cubic Sr2MnNbO6 in Fm-3m, starting from the Fm-3m structure / GGA-PBEsol / magnetic moment: 0.20 μB/atom
tetragonal TiTaNiGa5 in P4/mmm, using the TiTaNiAl5 cell parameters / HSE12 / magnetic moment: 0.40 μB/atom
triclinic Mn5FePt2Ni8 in P-1, under biaxial strain of -3% in the (001) plane, other dimensions fixed / HSEsol / magnetic moment: 1.77 μB/atom
rhombohedral Rh4Fe in R-3m, at a pressure of 12 GPa / PBEsol+SOC / magnetic moment: 0.48 μB/atom